Simulation summary

r²SCAN run on ScAlB2O6 (space group R-3, #148) finished: volume = 8.9 Å^3/atom
r2SCAN, quasi-harmonic to first order run on CdY2N (space group Cmcm, #63) finished: average linear CTE at room temperature (r2SCAN) = 11.15 10⁻⁶/K, mean α_L (r²SCAN, 300–1000 K) = 12.0 10⁻⁶/K, thermodynamic Gruneisen parameter γ_th at room temperature from the r2SCAN meta-GGA = 1.48, r2SCAN thermal pressure coefficient at room temperature = 2.81 MPa/K
r2SCAN with spin-orbit coupling run on VCu3Se2S2 (space group Cmm2, #35) finished: VB-edge spin splitting Δ_v from r2SCAN = 0.000 meV, coefficient of the k-linear term in the valence-band-edge spin splitting calculated with r2SCAN = 0.11 eV Å, Rashba contribution to the spin texture at the valence band edge (r2SCAN) = 66 %, r²SCAN VB-edge uniaxial spin fraction = 97 %, overall single-axis fraction of the VBM spin texture (r2SCAN) = 87 %
DD-RSH-CAM with spin-orbit coupling run on Mg3SrGeN4 (space group Cm, #8) finished: calculated energy band gap = 3.04 eV
r2SCAN, harmonic run on L12 SnPd3, element: Pd finished: r2SCAN rms vibrational amplitude of Pd per Cartesian direction at 298 K = 0.085 Å
r2SCAN+U run on ZnTiVP3O12 (space group R3c, #161) (remark: the magnetic order is undecided) finished: largest atom-resolved magnetic moment = 1.49 μ_B, volume magnetization μ_0M = 0.11 T, energy of the lowest non-ferromagnetic order relative to the ferromagnetic state = 0.0 meV per magnetic atom
Meep, on r2SCAN run on orthorhombic CuS (space group Cmcm) finished: wire-grid polarisation extinction ratio for 365 nm light = 6.9 dB, WGP transmittance at 365 nm = 75 %
r²SCAN run on (010)-oriented CdRhSr surface (space group P21/c, #14) finished: electron work function = 3.16 eV
Boltzmann equation in r2SCAN+rVV10 run on PbAl2Te (space group I-42d, #122) finished: wave-like tunneling fraction of the lattice thermal conductivity at room temperature from the Boltzmann transport equation with r2SCAN = 1.02 %, κ_L,max/κ_L,min at room temperature (r2SCAN, BTE) = 1.20, worst-direction phonon thermal conductivity k_ph at room temperature (Boltzmann transport, r2SCAN) = 7.01 W/(m K), average phonon broadening relative to mode frequency at room temperature from the BTE with the r2SCAN functional = 1.02 %, r²SCAN+rVV10 κ_l,avg at room temperature = 7.94 W/(m K)
r²SCAN run on AlHg2CuS4 (space group I-42m, #121) finished: mass per unit volume = 5.88 g cm⁻³, cohesive energy = 3.10 eV atom⁻¹
r2SCAN+rVV10 run on AlAuTe2 (space group I-42d, #122) finished: calculated E_g (direct) = 0.77 eV
r²SCAN run on Al4RhMg2Ge2 (space group I4/mmm, #139) finished: electrical resistivity due to phonon scattering at room temperature in the direction of highest conductivity, calculated with r²SCAN = 21.87 μΩ-cm
Boltzmann equation in r2SCAN run on ordered CuIn0.5Al0.5O2 (space group P-3m1, #164) finished: wave-like tunneling fraction of the lattice thermal conductivity at room temperature from the Boltzmann transport equation with r2SCAN = 1.59 %, κ_L,max/κ_L,min at room temperature (r2SCAN, BTE) = 1.85, worst-direction phonon thermal conductivity k_ph at room temperature (Boltzmann transport, r2SCAN) = 12.44 W/(m K), average phonon broadening relative to mode frequency at room temperature from the BTE with the r2SCAN functional = 2.09 %, orientation-averaged phonon thermal conductivity at room temperature from r²SCAN Boltzmann transport calculations = 15.95 W/(m K)
r²SCAN run on (010)-oriented Ga5Rh3Y2 surface (space group Ibam, #72) finished: electron work function = 3.84 eV
Boltzmann equation in r2SCAN run on CrTmB4 (space group Pbam, #55) finished: wave-like tunneling fraction of the lattice thermal conductivity at room temperature from the Boltzmann transport equation with r2SCAN = 0.60 %, average phonon broadening relative to mode frequency at room temperature from the BTE with the r2SCAN functional = 0.34 %
r²SCAN run on K2NiF4-type Rb2MgF4 (space group I4/mmm) finished: volume = 16.2 Å^3/atom
r²SCAN run on Ga2Ni21B6 (space group Fm-3m, #225) (remark: the magnetic order is undecided) finished: magnetization M = 0.07 Bohr magnetons per atom
r²SCAN run on (100)-oriented AlPtY4 surface (space group F-43m, #216) finished: specific surface energy = 1.25 J m⁻²
r2SCAN+U run on GeV3O9 (space group I4cm, #108) finished: formation energy = -2.20 eV atom⁻¹
r2SCAN0 run on double perovskite LuBa2SbO6 (remark: without LO-TO splitting) finished: highest-frequency Γ mode without LO–TO splitting = 799 1/cm
r²SCAN run on Al4NiLi4Si4 (space group P-43m, #215) finished: mass per unit volume = 2.49 g cm⁻³, ΔE vs. competing phases = 130 meV per atom, cohesive energy = 3.58 eV atom⁻¹, electronic density of states at the Fermi level N(E_F) = 0.17 per eV per atom
HSE run on CsK2ScP2O8 (space group P-3m1, #164) finished: calculated E_g (direct) = 6.28 eV, calculated E_gap with SO coupling = 6.14 eV
r²SCAN run on (0001)-oriented AlCo2 surface (space group P-3m1, #164) finished: specific surface energy = 2.44 J m⁻²
isotropic Eliashberg theory in r2SCAN run on Sc5O6 (space group C2/m, #12), spin-orbit: if heavy finished: isotropic Eliashberg T_c (r2SCAN, SOC-corrected where applicable) = 0.5 K
phonons at Γ and the response to a field (r2SCAN+rVV10) run on CuMg2InSe4 (space group I-42m), temperature: 600, bands: hse06, carriers: holes, doping: 19 finished: static dielectric constant used in AMSET = 8.8, effective phonon energy for polar optical scattering = 32 meV
HSE06, of the electrons alone, at long wavelengths run on Ag3SbO4 (space group P4122, #91) finished: birefringence δ = 0.006, refractive index n = 2.212
r²SCAN run on Hf4N3 (space group R3m) finished: magnetization M = 0.10 Bohr magnetons per atom
r²SCAN run on L12 Pd3Mn (space group Pm-3m, #221) (remark: the magnetic order is undecided) finished: largest atom-resolved magnetic moment = 4.18 μ_B, volume magnetization μ_0M = 0.00 T, abs((N_↑ − N_↓)/(N_↑ + N_↓)) at E_F = 0.00 %, energy of the lowest non-ferromagnetic order relative to the ferromagnetic state = -4 meV per magnetic atom [experiment: Pd3Mn (long-period Cu3Au-type superlattice, I4/mmm): ordered moment = 4.1 μB (powder, for Mn, neutron diffraction)]
an optimally tuned hybrid (PBE-based, with a spin-orbit correction) run on Ca2GeS4 (space group Pnma, #62) finished: excess of the minimum direct energy gap over E_g as predicted by the optimally tuned hybrid = 0.08 eV
r²SCAN run on (112)-oriented BeZnTe2 surface (space group P-4m2, #115) finished: specific surface energy = 0.35 J m⁻²
Boltzmann equation in r2SCAN+rVV10, with Ba's mass set to 85.5 run on GaBaGe2As3 (space group Pnma, #62), temperature: 300, mass of: Ba, mass: 85.5 finished: r2SCAN Boltzmann-transport lattice thermal conductivity κ_lat at room temperature, averaged over x, y and z, with the mass of one element artificially changed = 3.13 W/(m K), lattice thermal conductivity along the most conductive direction at room temperature (BTE, r2SCAN, atomic mass of one element changed) = 6.02 W/(m K), lowest directional κ_L at room temperature (r2SCAN, phonon BTE, mass of one element altered) = 1.12 W/(m K), lattice thermal conductivity anisotropy κ_max/κ_min at room temperature with one element's mass changed (BTE, r2SCAN) = 5.37, mean phonon thermal conductivity of the isotopically pure crystal at room temperature from the Boltzmann transport equation in r2SCAN, with the mass of one element altered = 3.19 W/(m K), mean phonon Γ/ω at room temperature (r2SCAN BTE, atomic mass of one species altered) = 0.90 %
Boltzmann equation in r2SCAN run on InAlN2 (space group P3m1), temperature: 300 finished: isotropic average of the lattice thermal conductivity at room temperature at the r2SCAN level = 89.0 W/(m K), worst-direction phonon thermal conductivity k_ph at room temperature (Boltzmann transport, r2SCAN) = 70.35 W/(m K), κ_L,max/κ_L,min at room temperature (r2SCAN, BTE) = 1.40, average phonon broadening relative to mode frequency at room temperature from the BTE with the r2SCAN functional = 0.36 %, wave-like tunneling fraction of the lattice thermal conductivity at room temperature from the Boltzmann transport equation with r2SCAN = 0.04 %